At the DFT-LDA level, cubic GaP (+2.4% biaxial strain in the (001) plane) shows an electron effective mass m* of 0.31 m₀. In experiments on unstrained GaP (F-43m), the electron mass is 0.34 m_e (300 K, optical). According to rSCAN, B2NP [P3m1] has an electron effective mass m* of 0.41 m₀. At the PW91 level, ScGaPAs [P3m1] shows an electron effective mass m* of 0.09 m₀. According to GGA-PBE, Li2CN2 [I4/mmm] has an electron effective mass m* of 0.76 m₀. According to r2SCAN+rVV10, cubic CaF2 (-3% biaxial strain in the (001) plane) has an electron effective mass m* of 0.57 m₀. At the GLLB-SC level, ordered Mg0.5Zn0.5Se [R-3m] (+2.25% shear strain between [11-20] and [0001]) (remark: doubtful) shows an electron effective mass m* of 0.27 m₀. At the LDA (VWN) level, 2H-SnS2 (-1% biaxial strain in the (0001) plane) shows an electron effective mass m* of 0.36 m₀. According to GLLB-SC, 3R-AgInO2 (+1.2% biaxial strain in the (0001) plane) has an electron effective mass m* of 0.34 m₀.